Simulation summary

trigonal HfMgCl$_{6}$ (P$\bar{3}$1c) | r²SCAN+rVV10 | bulk modulus 17 GPa
monoclinic vanadyl selenite (P2$_{1}$/c) | HSE | formation energy -1.66 eV per atom
rhombohedral SnMn$_{2}$MgO$_{6}$ (R3) | r²SCAN+U | formation energy -2.17 eV per atom
monoclinic Al$_{2}$W$_{3}$Si$_{4}$ (C2) | r²SCAN | net magnetic moment 0.00 μB per atom